{"formula": "Li2PdIn", "sg": "No. 216", "xc": "r²SCAN + Boltzmann transport", "remark": "this method missed its lab check", "intrinsic (phonon-limited) resistivity ρ at 295 K [uOhm cm]": 8.30, "intrinsic (phonon-limited) resistivity ρ at 373 K [uOhm cm]": 10.7, "intrinsic (phonon-limited) resistivity ρ at 673 K [uOhm cm]": 19.8}
{"formula": "L21 LuCu2In", "xc": "PBEsol + Boltzmann transport with electron-phonon scattering", "remark": "the same calculation in r2SCAN missed its lab check", "intrinsic (phonon-limited) resistivity ρ at 295 K [uOhm cm]": 13.8, "carrier mean free path of the electrons at 295 K, as the ρλ product over the electron-phonon resistivity [nm]": 9.55}
{"formula": "Li2AgIn", "sg": "No. 216", "xc": "PBEsol + Boltzmann transport", "remark": "the same calculation in r2SCAN missed its lab check", "intrinsic (phonon-limited) resistivity ρ at 295 K [uOhm cm]": 7.52, "intrinsic (phonon-limited) resistivity ρ at 373 K [uOhm cm]": 9.71, "intrinsic (phonon-limited) resistivity ρ at 673 K [uOhm cm]": 18.0}
{"formula": "D022 NbPd3", "xc": "r²SCAN + SOC + Boltzmann transport", "remark": "the same calculation in r2SCAN missed its lab check", "electrical resistivity due to phonon scattering at 295 K, current along a [uOhm cm]": 11.2, "electrical resistivity due to phonon scattering at 295 K, current along c [uOhm cm]": 19.9, "orientationally averaged phonon-limited resistivity at 295 K [uOhm cm]": 13.1}
{"formula": "NiCuSb2", "sg": "P-3m1", "xc": "RPBE + Boltzmann transport with electron-phonon scattering", "remark": "the same calculation in r2SCAN missed its lab check", "electrical resistivity due to phonon scattering at 295 K, current along a [uOhm cm]": 9.23, "electrical resistivity due to phonon scattering at 295 K, current along c [uOhm cm]": 16.8, "phonon-limited electrical resistivity at 295 K from the direction-averaged conductivity [uOhm cm]": 10.9, "carrier mean free path of the electrons at 295 K, as the ρλ product over the electron-phonon resistivity [nm]": 10.8}
{"formula": "L12 scandium trialuminide", "sg": "No. 221", "xc": "r²SCAN + Boltzmann transport with electron-phonon scattering", "remark": "this method missed its lab check", "intrinsic (phonon-limited) resistivity ρ at 295 K [uOhm cm]": 6.12, "carrier mean free path of the electrons at 295 K, as the ρλ product over the electron-phonon resistivity [nm]": 21.5}
{"formula": "C49 zirconium disilicide", "xc": "r²SCAN + SOC + Boltzmann transport", "remark": "the same calculation in r2SCAN missed its lab check", "electrical resistivity due to phonon scattering at 295 K, current along a [uOhm cm]": 14.5, "ρb(295 K), phonon-limited [uOhm cm]": 33.8, "electrical resistivity due to phonon scattering at 295 K, current along c [uOhm cm]": 12.1, "orientationally averaged phonon-limited resistivity at 295 K [uOhm cm]": 16.6}
{"formula": "YNi2Si2", "sg": "No. 139", "xc": "RPBE + Boltzmann transport", "remark": "the same calculation in r2SCAN missed its lab check", "electrical resistivity due to phonon scattering at 295 K, current along a [uOhm cm]": 22.1, "electrical resistivity due to phonon scattering at 295 K, current along c [uOhm cm]": 12.0, "orientationally averaged phonon-limited resistivity at 295 K [uOhm cm]": 17.3}
{"formula": "Cu3Au-type LiAu3", "xc": "r²SCAN + Boltzmann transport with electron-phonon scattering", "remark": "this method missed its lab check", "intrinsic (phonon-limited) resistivity ρ at 295 K [uOhm cm]": 8.02, "carrier mean free path of the electrons at 295 K, as the ρλ product over the electron-phonon resistivity [nm]": 15.0}
{"formula": "ScGe2 (scandium digermanide)", "sg": "No. 63", "xc": "r²SCAN + Boltzmann transport", "remark": "this method missed its lab check", "electrical resistivity due to phonon scattering at 295 K, current along a [uOhm cm]": 19.2, "ρb(295 K), phonon-limited [uOhm cm]": 31.7, "electrical resistivity due to phonon scattering at 295 K, current along c [uOhm cm]": 13.3, "orientationally averaged phonon-limited resistivity at 295 K [uOhm cm]": 18.9}
{"formula": "ZrPd2", "sg": "I4/mmm", "xc": "RPBE + Boltzmann transport with electron-phonon scattering", "remark": "the same calculation in r2SCAN missed its lab check; the lattice has imaginary phonons at 295 K in one or more functionals", "electrical resistivity due to phonon scattering at 295 K, current along a [uOhm cm]": 14.6, "electrical resistivity due to phonon scattering at 295 K, current along c [uOhm cm]": 26.0, "phonon-limited electrical resistivity at 295 K from the direction-averaged conductivity [uOhm cm]": 17.1, "carrier mean free path of the electrons at 295 K, as the ρλ product over the electron-phonon resistivity [nm]": 7.59}
{"formula": "CaNi2P2", "sg": "No. 139", "xc": "PBEsol + Boltzmann transport", "remark": "the same calculation in r2SCAN missed its lab check", "electrical resistivity due to phonon scattering at 295 K, current along a [uOhm cm]": 16.1, "electrical resistivity due to phonon scattering at 295 K, current along c [uOhm cm]": 8.07, "orientationally averaged phonon-limited resistivity at 295 K [uOhm cm]": 12.1}
{"formula": "B2 HfRu", "sg": "Pm-3m", "xc": "r²SCAN + Boltzmann transport with electron-phonon scattering", "remark": "this method missed its lab check", "intrinsic (phonon-limited) resistivity ρ at 295 K [uOhm cm]": 5.47, "carrier mean free path of the electrons at 295 K, as the ρλ product over the electron-phonon resistivity [nm]": 42.2}
{"formula": "L12 lanthanum tristannide", "sg": "No. 221", "xc": "PBEsol + Boltzmann transport", "remark": "the same calculation in r2SCAN missed its lab check; the lattice has imaginary phonons at 295 K in one or more functionals", "intrinsic (phonon-limited) resistivity ρ at 295 K [uOhm cm]": 19.2, "intrinsic (phonon-limited) resistivity ρ at 373 K [uOhm cm]": 24.2, "intrinsic (phonon-limited) resistivity ρ at 673 K [uOhm cm]": 42.7}
{"formula": "MAX-phase V2GaC", "xc": "r²SCAN + Boltzmann transport with electron-phonon scattering", "remark": "this method missed its lab check", "electrical resistivity due to phonon scattering at 295 K, current along a [uOhm cm]": 17.5, "electrical resistivity due to phonon scattering at 295 K, current along c [uOhm cm]": 42.2, "phonon-limited electrical resistivity at 295 K from the direction-averaged conductivity [uOhm cm]": 21.7, "carrier mean free path of the electrons at 295 K, as the ρλ product over the electron-phonon resistivity [nm]": 5.28}
{"formula": "NiAs-type IrSn", "sg": "No. 194", "xc": "RPBE + Boltzmann transport", "remark": "the same calculation in r2SCAN missed its lab check", "electrical resistivity due to phonon scattering at 295 K, current along a [uOhm cm]": 8.59, "electrical resistivity due to phonon scattering at 295 K, current along c [uOhm cm]": 18.6, "orientationally averaged phonon-limited resistivity at 295 K [uOhm cm]": 10.5}
{"formula": "rock-salt LaS", "sg": "Fm-3m", "xc": "r²SCAN + Boltzmann transport with electron-phonon scattering", "remark": "this method missed its lab check; without dispersion, so weakly bound layers or chains may lie too far apart", "intrinsic (phonon-limited) resistivity ρ at 295 K [uOhm cm]": 17.4, "carrier mean free path of the electrons at 295 K, as the ρλ product over the electron-phonon resistivity [nm]": 6.55}
{"formula": "CaRh2Ge2", "sg": "No. 139", "xc": "PBEsol + Boltzmann transport", "remark": "the same calculation in r2SCAN missed its lab check", "electrical resistivity due to phonon scattering at 295 K, current along a [uOhm cm]": 17.2, "electrical resistivity due to phonon scattering at 295 K, current along c [uOhm cm]": 8.76, "orientationally averaged phonon-limited resistivity at 295 K [uOhm cm]": 13.0}
{"formula": "Cu2ZrIn", "sg": "Fm-3m", "xc": "RPBE + Boltzmann transport with electron-phonon scattering", "remark": "the same calculation in r2SCAN missed its lab check", "intrinsic (phonon-limited) resistivity ρ at 295 K [uOhm cm]": 16.8, "carrier mean free path of the electrons at 295 K, as the ρλ product over the electron-phonon resistivity [nm]": 8.00}
{"formula": "α-TiCr2", "xc": "r²SCAN + Boltzmann transport", "remark": "this method missed its lab check", "intrinsic (phonon-limited) resistivity ρ at 295 K [uOhm cm]": 14.0, "intrinsic (phonon-limited) resistivity ρ at 373 K [uOhm cm]": 18.6, "intrinsic (phonon-limited) resistivity ρ at 673 K [uOhm cm]": 36.3}
{"formula": "half-Heusler LiInSn", "xc": "RPBE + Boltzmann transport with electron-phonon scattering", "remark": "the same calculation in r2SCAN missed its lab check", "intrinsic (phonon-limited) resistivity ρ at 295 K [uOhm cm]": 20.2, "carrier mean free path of the electrons at 295 K, as the ρλ product over the electron-phonon resistivity [nm]": 35.8}
{"formula": "cubic titanium(IV) carbide", "xc": "PBEsol + Boltzmann transport with electron-phonon scattering", "remark": "the same calculation in r2SCAN missed its lab check", "intrinsic (phonon-limited) resistivity ρ at 295 K [uOhm cm]": 12.1, "carrier mean free path of the electrons at 295 K, as the ρλ product over the electron-phonon resistivity [nm]": 19.2}
{"formula": "B1 yttrium monosulphide", "xc": "RPBE + Boltzmann transport with electron-phonon scattering", "remark": "the same calculation in r2SCAN missed its lab check", "intrinsic (phonon-limited) resistivity ρ at 295 K [uOhm cm]": 30.1, "carrier mean free path of the electrons at 295 K, as the ρλ product over the electron-phonon resistivity [nm]": 3.39}
{"formula": "rutile-type iridium(IV) oxide", "xc": "PBEsol + Boltzmann transport", "remark": "the same calculation in r2SCAN missed its lab check", "electrical resistivity due to phonon scattering at 295 K, current along a [uOhm cm]": 6.75, "electrical resistivity due to phonon scattering at 295 K, current along c [uOhm cm]": 10.8, "orientationally averaged phonon-limited resistivity at 295 K [uOhm cm]": 7.71}
{"formula": "Zr2Si (dizirconium silicide)", "sg": "No. 140", "xc": "r²SCAN + Boltzmann transport", "remark": "this method missed its lab check", "electrical resistivity due to phonon scattering at 295 K, current along a [uOhm cm]": 30.9, "electrical resistivity due to phonon scattering at 295 K, current along c [uOhm cm]": 11.9, "orientationally averaged phonon-limited resistivity at 295 K [uOhm cm]": 20.1}
{"formula": "Pt5AgSi", "sg": "No. 123", "xc": "PBEsol + Boltzmann transport", "remark": "the same calculation in r2SCAN missed its lab check", "electrical resistivity due to phonon scattering at 295 K, current along a [uOhm cm]": 11.6, "electrical resistivity due to phonon scattering at 295 K, current along c [uOhm cm]": 14.8, "orientationally averaged phonon-limited resistivity at 295 K [uOhm cm]": 12.5}
{"formula": "Ni5Ga3", "sg": "Cmmm", "case": "axes c < a < b", "xc": "r²SCAN + Boltzmann transport with electron-phonon scattering", "remark": "this method missed its lab check", "electrical resistivity due to phonon scattering at 295 K, current along a [uOhm cm]": 11.4, "ρb(295 K), phonon-limited [uOhm cm]": 16.5, "electrical resistivity due to phonon scattering at 295 K, current along c [uOhm cm]": 12.9, "phonon-limited electrical resistivity at 295 K from the direction-averaged conductivity [uOhm cm]": 13.3, "carrier mean free path of the electrons at 295 K, as the ρλ product over the electron-phonon resistivity [nm]": 9.77}
{"formula": "fcc iridium", "sg": "No. 225", "xc": "r²SCAN + SOC + Boltzmann transport", "intrinsic (phonon-limited) resistivity ρ at 295 K [uOhm cm]": 5.33, "intrinsic (phonon-limited) resistivity ρ at 373 K [uOhm cm]": 6.86, "intrinsic (phonon-limited) resistivity ρ at 673 K [uOhm cm]": 12.7}
{"formula": "L12 Pt3In", "xc": "r²SCAN + Boltzmann transport with electron-phonon scattering", "remark": "this method missed its lab check", "intrinsic (phonon-limited) resistivity ρ at 295 K [uOhm cm]": 21.4, "carrier mean free path of the electrons at 295 K, as the ρλ product over the electron-phonon resistivity [nm]": 4.54}
{"formula": "VRh3", "sg": "Pm-3m", "xc": "r²SCAN + Boltzmann transport", "remark": "this method missed its lab check", "intrinsic (phonon-limited) resistivity ρ at 295 K [uOhm cm]": 10.3, "intrinsic (phonon-limited) resistivity ρ at 373 K [uOhm cm]": 13.4, "intrinsic (phonon-limited) resistivity ρ at 673 K [uOhm cm]": 25.0}
{"formula": "TiB", "sg": "Pnma", "case": "axes b < c < a", "xc": "r²SCAN + Boltzmann transport with electron-phonon scattering", "remark": "this method missed its lab check", "electrical resistivity due to phonon scattering at 295 K, current along a [uOhm cm]": 24.5, "ρb(295 K), phonon-limited [uOhm cm]": 9.72, "electrical resistivity due to phonon scattering at 295 K, current along c [uOhm cm]": 21.3, "phonon-limited electrical resistivity at 295 K from the direction-averaged conductivity [uOhm cm]": 15.7, "carrier mean free path of the electrons at 295 K, as the ρλ product over the electron-phonon resistivity [nm]": 6.97}
{"formula": "Nb (columbium)", "sg": "No. 229", "xc": "r²SCAN + Boltzmann transport", "remark": "the phonons aren't converged; the mean free path is too short for Boltzmann transport to be reliable", "intrinsic (phonon-limited) resistivity ρ at 295 K [uOhm cm]": 19.6, "intrinsic (phonon-limited) resistivity ρ at 373 K [uOhm cm]": 24.9, "intrinsic (phonon-limited) resistivity ρ at 673 K [uOhm cm]": 44.2}